DFT (PBEsol) predicts that Mg1 Se7 Y4 [Cm, #8] (+2% [010] uniaxial strain) has an energy relative to the unstrained cell of 3.217 meV/atom and a uniaxial stress, positive in tension of 2.102 GPa.
PET-OMAD-S (machine-learned potential) predicts that Sr3Ag2Mg2P4 [P-3m1] (-1% biaxial strain in the (10-10) plane) has an energy relative to the unstrained cell of 1.630 meV/atom and a mean in-plane stress, positive in tension of -1.169 GPa.
PET-OMAD-S (machine-learned potential) gives H2 Hf1 Se1 [Pmn21, #31] (+1% [100] uniaxial strain) an energy relative to the unstrained cell of 0.365 meV/atom and a uniaxial stress, positive in tension of 1.123 GPa.
r2SCAN+rVV10+SOC gives Cd3HgS2Te2 [P3m1] (+2% uniaxial strain along [0001]) an energy relative to the unstrained cell of 2.176 meV/atom and a uniaxial stress, positive in tension of 1.198 GPa.
DFT (PBEsol) gives In1 N4 Sc3 [Cmmm, #65] ((001)-plane biaxial strain: +4.5%) an energy relative to the unstrained cell of 59.76 meV/atom and a mean in-plane stress, positive in tension of 17.35 GPa.
WC predicts that fcc Au (+3% [110] uniaxial strain) (remark: doubtful) has an energy relative to the unstrained cell of 4.849 meV/atom.
DFT (PBEsol) predicts that Ga2 S2 Te1 [I41md, #109] ((110)-plane biaxial strain: +1.5%) has an energy relative to the unstrained cell of 1.787 meV/atom and a mean in-plane stress, positive in tension of 0.740 GPa.
PBEsol+D3(BJ) predicts that chalcopyrite AgAlS2 [I-42d, #122] ((001)-plane biaxial strain: -1.2%) has an energy relative to the unstrained cell of 1.152 meV/atom and a mean in-plane stress, positive in tension of -0.769 GPa.
PET-OMat-S (machine-learned potential) gives B2 VRu [Pm-3m] (+3% biaxial strain in the (110) plane) an energy relative to the unstrained cell of 21.89 meV/atom and a mean in-plane stress, positive in tension of 8.241 GPa.
DFT (r2SCAN) gives matlockite-type BaFCl [P4/nmm, #129] ([001]–[110] shear strain: +3.6%) an energy relative to the unstrained cell of 2.007 meV/atom and a shear stress of 0.765 GPa.
DFT (r2SCAN) gives Br6 K2 La1 Rb1 [R3, #146] ((0001)-plane biaxial strain: +1%) an energy relative to the unstrained cell of 0.482 meV/atom and a mean in-plane stress, positive in tension of 0.187 GPa.
PET-MAD-S 1.6 (machine-learned potential) predicts that At2 Cs1 Fr1 [P4/mmm, #123] ((001)-plane biaxial strain: +1.6%) has an energy relative to the unstrained cell of 1.428 meV/atom and a mean in-plane stress, positive in tension of 0.242 GPa.